Computed values

According to PBE0-D3(BJ)//ωB97X-D3(BJ), the gas-phase oxidative addition Ru(C2H5)Cp(CO) + HBr → RuH(C2H5)CpBr(CO) (remark: the same calculation in ωB97M-V missed its lab check on activation energies) has an activation enthalpy at 298 K (from separated reactants, singlet path) of 23.9 kJ/mol.
At the DFT (PBEsol) level, the antipolar Pbca phase of HfO2 with Y and Nb substituted on 6.25% and 6.25% of the cation sites, respectively (εxx = εyy = 0% referred to the polar phase's (001) plane, this phase's own lowest-energy orientation, one SQS realization, Hf28Y2Nb2O64) (remark: not checked against measurements) shows a shortest edge of the pseudocubic cell of 5.006 Å, a middle edge of the pseudocubic cell of 5.029 Å and a longest edge of the pseudocubic cell of 5.236 Å.
At the RPBE on r²SCAN geometries level, Re diffusing interstitially in TiB2 [P6/mmm, hexagonal] (remark: not checked against measurements) shows a migration barrier (within the (001) plane) of 0.81 eV, a migration barrier (in all three dimensions) of 1.57 eV, an energy of the true interstitial above the lowest form, where it takes a host atom's site of 0.32 eV and a migration barrier as a true interstitial, never resting on a host atom's site of 0.49 eV.
According to HSE06 hybrid DFT, the La_Al–La_Al complex in α-Al2O3 [R-3c, rhombohedral] (charge -1, spin 1/2, about C1 symmetry, nucleus: Al with 6 O at 1.81 to 1.99 Å, 3.86 Å from the atom with the most spin) has a quadrupole coupling eQVzz/h of ²⁷Al of -5.49 MHz, a field-gradient asymmetry η of 0.39, a net spin on the atom (in its Voronoi cell) of 0.009 electrons, a net s spin on the atom (in its PAW sphere) of 0.006 electrons, a net p spin on the atom (in its PAW sphere) of 0.003 electrons and a net d spin on the atom (in its PAW sphere) of 0.001 electrons.
At the rev-vdW-DF2 level, the band of the Hf-N stretch of NH2 bonded to Hf (the higher in wavenumber of 2 such; one mode per cell) at the reacting site after the step N-HfCl2(NH2)* + NH3 → N-HfCl(NH2)2* + HCl (earlier: HfCl4 binds at N-H and loses Cl as HCl, then NH3 replaces the grafted group's Cl with NH2, releasing HCl) on β-Si3N4(0001) with 6.0 NH2/nm² and 6.0 NH/nm² (cell area 1.5 nm²) (remark: the product may have lower forms) shows a mean length of the stretching bonds of 2.088 Å.
According to ωB97M-V with measured sublimation enthalpies and rev-vdW-DF2's formation energy of the solid, the reaction of MoBr4(g) with 3 SiH3CH3(g) to give MoSi2(s), SiBr4(g), 3 H2(g) and 3 CH4(g) (remark: this method missed its lab check) has a reaction enthalpy at 298 K of -5.52 eV.
At the r²SCAN+rVV10 level, the reaction Ti-O + CH3OH → Ti-OCH3 + H-O of one molecule with one Ti-O bond in a-TiO2 (after reaction, site: 1.93 Å Ti–O bond selected for low product energy, Ti coordinated by 5 O, leaving O by 2 Ti, angle to the bond 155°) (remark: a learned potential made the glass; other bonds change too; the attacked bond doesn't fully break) shows a distance from the attacked Ti to the leaving O of 2.26 Å, a distance from the attacked Ti to the molecule's O of 1.99 Å, a distance from the molecule's O to the transferred H of 3.64 Å and a distance from the leaving O to the transferred H of 0.98 Å.
At the rev-vdW-DF2 level, solid Sr(hmds)2(tmeda) (molecular solid, space group: C2/c, formula units per primitive cell: 2) (remark: this method missed its lab check on differences between like compounds; this functional's sublimation energies depend on the pseudopotentials) shows a static sublimation energy (no vibrations) of 162.0 kJ/mol, a sublimation enthalpy at 298 K (estimated as the static energy minus 2RT) of 157.0 kJ/mol, an energy to separate the crystal into unrelaxed molecules of 169.9 kJ/mol and an energy change of a free molecule on relaxing from its shape in the crystal of -7.9 kJ/mol.
According to HSE06 on r²SCAN geometries, an O atom (bonded to 2 In and 2 Zn; 2.96 Å from the defect) at an O vacancy with one H 2.3 Å away (charge -1; as H on metal; the missing O was bonded to 1 In and 3 Zn; the metals nearest to the vacant site are In at 1.9 Å, Zn at 2.0 Å, Zn at 2.2 Å, Zn at 2.2 Å and In at 3.0 Å) in amorphous oxide of In and Zn in the atomic ratio 1:1 (remark: such values missed their lab check; a learned potential made the glass; it may ionize in a larger cell; metals trap two of the electrons, and in HSE06 such forms are almost never as stable as charge +1) has a quadrupole coupling C_Q of ¹⁷O of 3.11 MHz.
According to r2SCAN meta-GGA, the 96 O atoms in amorphous In-Zn oxide (In:Zn = 2:1) (defect-free, quenched sample 3) (remark: such values missed their lab check; a learned potential made the glass) has a mean size of the quadrupole coupling C_Q of ¹⁷O (over all) of 2.62 MHz, a mean size of the quadrupole coupling C_Q of ¹⁷O (over the 23 bonded to 3 metals) of 3.88 MHz and a mean size of the quadrupole coupling C_Q of ¹⁷O (over the 72 bonded to 4 metals) of 2.23 MHz.
At the r²SCAN+rVV10 level, the band of the O-H stretch of weakly hydrogen-bonded OH bonded to Si (the lower in wavenumber of 2 such; 4 modes per cell) at the reacting site before the step O-H* + HfCp2Cl2 → O-Hf(C5H5)2Cl* + HCl on low-cristobalite SiO2(101) (single-silanol coverage: 4.9 nm⁻²) (cell area 1.6 nm²) (remark: such values missed their lab check in r2SCAN+rVV10) shows a harmonic wavenumber (intensity-weighted mean) of 3696 cm-1 and a harmonic wavenumber with D in place of H of 2692 cm-1.
At the r2SCAN meta-GGA level, the O_i–Ga_Zn complex in ZnGaInO4 [P2/m, monoclinic] (ordered-cation model, N↑ − N↓ equivalent to 0 μB at q = +1 and 1 μB at q = 0, q = +1 not in its lowest-energy configuration but a metastable one) (remark: one charge is never the lowest (negative U); the pair isn't bound at some charges; one vibration describes it poorly; such barriers missed their lab check, and real ones can be far lower) shows a classical capture barrier from the configuration-coordinate curves (hole capture at charge 0) of 0.42 eV.
At the RPBE//rev-vdW-DF2 level, the reaction Al(CH3)2Cl* → Al(CH3)Cl* + CH3* on Al-terminated RuAl(100) precovered with 2.5 Me-amd per nm² (1.61 nm² cell, Me-amd: N,N'-dimethylacetamidinate) (remark: the layer rearranges into a higher form than its reference, and a lower one may exist; the clean surface's cell may differ in width) shows an energy of the transition state less that on the clean surface, both relative to the gas of 1.51 eV.
According to r²SCAN molecular dynamics, one impact of a neutral 25 eV Ne atom on fluorinated m-HfO2(-111) (18.3 F/nm²) (polar angle 0°, aim 0.1 Å from highest Hf, trajectory clearing F at 1.8 Å above the top by 0.54 Å and Hf at the top by 0.10 Å, T_slab = 0 K, depth origin at the host's highest atom, positive downward) (remark: one trajectory, not a mean) has a gain in potential energy (at 0.8 fs) of 0.01 eV, a gain in potential energy (at 5 fs) of 0.23 eV, a gain in potential energy (at 9.3 fs) of 3.57 eV, a gain in potential energy (at 13.5 fs) of 10.62 eV, a gain in potential energy (at 16 fs) of 6.73 eV and a gain in potential energy (at 24.8 fs) of 5.26 eV.
At the HSE06 hybrid DFT level, Y_Si in zinc blende SiGe (an ordered alloy, charge 0, spin 1/2, about Cs symmetry, nucleus: Ge with 4 Si at 2.39 to 2.42 Å, 3.19 Å from the atom with the most spin, mean of 2 alike) (remark: sensitive to the k-mesh; rough, as it's sensitive to the k-mesh; the isotropic part lacks core polarization) shows an isotropic ⁷³Ge hyperfine coupling a of -10.9 MHz and an axial ⁷³Ge hyperfine coupling b (A∥ = a + 2b) of -0.98 MHz.
According to rev-vdW-DF2, Al(C2H5)3 adsorbed on Al-terminated γ-TiAl(110) precovered with 7.3 Br per nm² (1.37 nm² cell) (remark: the surface itself rearranges; the layer has a lower arrangement that the search missed; may include a further rebuilding of the surface) has a shortest bond from adsorbate C to surface Al of 2.06 Å, a longest Al-C bond length within the adsorbate of 2.36 Å and a longest C-C bond length within the adsorbate of 1.54 Å.
At the CCSD(T)//PBE0-D3(BJ) level, the gas-phase reaction RuBr3 + H2 → RuHBr2 + HBr (remark: not checked against measurements; the program warned about an electronic state) shows a reaction enthalpy at 298 K of 30.4 kJ/mol.
At the HSE06 ΔSCF on r²SCAN geometries level, a random atom in amorphous mixed oxide of indium, gallium and zinc in the atomic proportions 1:4:1 (undefected) (remark: not checked against measurements; a learned potential made the glass) shows a core-level O 1s binding-energy shift (relative to its element's mean in the defect-free film, mean over the 3 sites where it's bonded to 1 In, 2 Ga and 1 Zn) of 0.30 eV, a core-level O 1s binding-energy shift (relative to its element's mean in the defect-free film, mean over the 4 sites where it's bonded to 1 In, 1 Ga and 1 Zn) of -0.54 eV, a core-level Zn 2p binding-energy shift (relative to its element's mean in the defect-free film, mean over 16 sites) of -0.04 eV, a core-level Zn 2p binding-energy shift (relative to its element's mean in the defect-free film, lowest of 16 sites) of -0.62 eV, a core-level Zn 2p binding-energy shift (relative to its element's mean in the defect-free film, highest of 16 sites) of 0.66 eV and a scatter (1σ) of the core-level Zn 2p binding-energy shift (over 16 sites) of 0.34 eV.
According to LAK on r²SCAN geometries, P6_3mc AlN with a substitutional Sn_Al concentration of 6.7×10²⁰ cm⁻³ (1.39% of Al sites) (neutral dopants in a periodic supercell, undoped r2SCAN lattice parameters, without SOC) (remark: not checked against measurements; one dopant per cell can't show mixed charge states) has a number of free carriers per dopant in the host's bands of 0.00.
At the ωB97M-V//ωB97X-D3(BJ) level, an intermediate of the gas-phase ligand exchange Co(acac)2 + SiCl4 → Co(acac)Cl + SiCl3OC(CH3)(CHC(CH3)(O)) (quartet, with both the old and the new bonds; acac: acetylacetonate) (remark: not checked against measurements) shows an enthalpy at 298 K relative to the separated reactants of -3.2 kJ/mol.
According to DFT (PBEsol), Si substituting for Cu at the Σ5 (310)[001] symmetric tilt grain boundary in fcc Cu (one Si atom per 0.20 nm² of boundary, pulled along its normal at 0 K with the lateral lattice held, 40-site bicrystal 3.6 Å across at its narrowest with boundaries 12 Å apart) (remark: not checked against measurements; usually a few % past an instability) has an ideal tensile strength (the highest normal stress) of 18.4 GPa.
At the r²SCAN+rVV10 level, the reaction Ge-H* + AlMe3 → Ge-AlMe2* + CH4 (ligand exchange on a hydrogen-ended surface) on H-passivated Ge(111), one H per top Ge (1.25 nm² surface cell) shows a zero-point correction to the activation barrier (from the adsorbed state) of 0.01 eV, a zero-point correction to the transition-state energy (relative to the separated reactants) of 0.04 eV, a zero-point correction to the adsorption energy before reaction of 0.03 eV and a zero-point correction to the reaction energy (from the separated reactants to the separated products) of 0.10 eV.
According to r²SCAN ΔSCF on r²SCAN+rVV10 geometries, a Cl atom (in Cl5Si2; bonded to Si; one of 4 alike) of the adsorbed product of the step O-H* + Si2Cl6 → O-Si(SiCl3)Cl2* + HCl (SiCl3 = trichlorosilyl) on OH-terminated bixbyite In2O3(111) with a bridging OH density of 3.4 nm⁻² (at a coverage of 0.56/nm²) (remark: not checked against measurements; the product may have lower forms) has a core-level Cl 2p3/2 binding-energy shift (relative to Cl bonded to Si in gaseous Si2Cl6) of -2.38 eV, an initial-state part of the Cl 2p3/2 shift (relative to Cl bonded to Si in gaseous Si2Cl6) of -1.40 eV and a final-state (screening) part of the Cl 2p3/2 shift (relative to Cl bonded to Si in gaseous Si2Cl6) of -0.98 eV.
According to r2SCAN meta-GGA, an In atom (bonded to 6 O; 3.94 Å from the defect) at an O vacancy with one H 3.5 Å away (charge -1; as H on metal; the missing O was bonded to 3 In and 1 Zn; the metals nearest to the vacant site are In at 1.9 Å, In at 2.2 Å, In at 2.2 Å, In at 2.4 Å and Zn at 2.9 Å) in amorphous In-Ga-Zn oxide (In:Ga:Zn = 4:2:3) (remark: such values missed their lab check, which had only other elements; a learned potential made the glass; it may ionize in a larger cell; metals trap two of the electrons, and in HSE06 such forms are almost never as stable as charge +1) has a quadrupole coupling C_Q of ¹¹⁵In of -216 MHz and a field-gradient asymmetry η of 0.46.
According to HSE06+D3(BJ), a vacant O site near the amorphous HfO2/monolayer WS2 interface (4-coordinated site (all Hf) in amorphous HfO2, 4.3 Å away from interface 2) (remark: one site in one model; one charge is only metastable; includes a wider rearrangement of the stack; not converged with the cell's size; a lower structure may be missing; this method missed its lab check) has a transition level above valence band of amorphous HfO2 (+2/0) of 4.11 eV and a transition level below conduction band of amorphous HfO2 (+2/0) of 1.45 eV.
According to HSE06 hybrid DFT, Zn on Si's site next to interstitial Si in diamond cubic Si [Fd-3m] (net spin 1 μB at charge +1 and 0 μB at charge 0) (remark: it has rearranged away from the named sites; such values missed their lab check) has an emission width at 0 K (electron capture at charge +1) of 0.04 eV and an emission width at 0 K (hole capture at charge 0) of 0.04 eV.
At the RPBE//r²SCAN+rVV10 level, the etch step *Y + *OH + HBr(g) → *Y-Br + H2O(g) (HBr turning OH into H2O; once the site has reacted with 1 HBr) on pristine bixbyite Y2O3(111) (1.94 nm² surface cell) (remark: not checked against measurements) shows an adsorption energy before reaction (negative if bound) of -0.01 eV, a reaction energy (from the separated reactants to the separated products) of -0.20 eV, a reaction energy (from the separated reactants to the adsorbed products, before desorption) of -0.36 eV and a desorption energy of the gaseous product of 0.15 eV.
At the HSE06 on r²SCAN geometries level, an O atom (bonded to 3 Ga; 2.77 Å from the defect) at an O vacancy holding one H (charge +1; as H on metal; the missing O was bonded to 3 Ga; nearest metals Ga at 2.0 Å, Ga at 2.0 Å, Ga at 2.2 Å, Ga at 3.1 Å and Ga at 3.3 Å) in amorphous Ga2O3 (remark: such values missed their lab check; a learned potential made the glass) shows a quadrupole coupling C_Q of ¹⁷O of 5.85 MHz.
According to ωB97X-D3(BJ), the gas-phase ligand exchange Rh(CH2CHCH2)(CO)2 + In(CH3)3 → Rh(CH3)(CO)2 + In(CH2CHCH2)(CH3)2 has an activation entropy at 298 K and 1 bar (from separated reactants, singlet path) of -213.5 J/(mol K) and a zero-point contribution to the activation enthalpy (from separated reactants, singlet path) of 6.4 kJ/mol.
At the ωB97M-V/SMD//B3LYP-D4 level, transition state 1 in the aqueous-phase Si–O scission of the SiO2 model cluster Si(OH)2F-OSi(OH)3 by H3PO4 (6 further explicit waters, etchant at 1 mol/L, associative path; at this point: Si-O forms) shows a Si-O Wiberg bond order (bond to the leaving group) of 0.72, an intrinsic atomic orbital charge on the central Si of 1.96 e, an intrinsic atomic orbital charge on the leaving O of -1.02 e and a Si-O Wiberg bond order (forming bond) of 0.21.
According to r²SCAN on HSE06 geometries, a zinc dopant on a boron site in zinc-blende boron nitride (charge 0, spin 1/2, about C3v symmetry, nucleus: B with 4 N at 1.50 to 1.58 Å, 3.19 Å from the atom with the most spin, mean of 6 alike) (remark: in a test radical the isotropic part was over 25% off the all-electron value) has an isotropic ¹¹B hyperfine coupling a of -2.51 MHz and an axial ¹¹B hyperfine coupling b (A∥ = a + 2b) of 0.34 MHz.
At the r2SCAN meta-GGA level, an O atom (bonded to 3 Ga at 1.86 to 1.87 Å) in amorphous mixed oxide of indium, gallium and zinc in the atomic proportions 3:2:1 (melt-quench model no. 5, without defects) (remark: such values missed their lab check; a learned potential made the glass) shows a quadrupole coupling C_Q of ¹⁷O of 5.63 MHz and a field-gradient asymmetry η of 0.50.